{"compound": "manganese disilicide (MnSi2)", "space_group": "#70", "method": "r2SCAN", "maximum local moment m_max [μ_B]": 1.56, "net magnetization [T]": 0.00, "modulus of the electron spin polarization P(E_F) [%]": 0.00, "min(E_non-FM) − E_FM [meV per magnetic atom]": -13}
{"compound": "Ag16Cd7PdGe8S32", "space_group": "P1", "method": "r2SCANh", "remark": "the magnetic order is undecided", "maximum local moment m_max [μ_B]": 0.91, "net magnetization [T]": 0.02}
{"compound": "VB2O4", "space_group": "C2/c", "method": "r2SCAN+U", "maximum local moment m_max [μ_B]": 2.18, "net magnetization [T]": 0.00, "min(E_non-FM) − E_FM [meV per magnetic atom]": -231}
{"compound": "La16CuNi7O32", "space_group": "#2", "method": "r2SCAN+U", "remark": "the magnetic order is undecided", "maximum local moment m_max [μ_B]": 1.61, "net magnetization [T]": 0.02, "min(E_non-FM) − E_FM [meV per magnetic atom]": -81}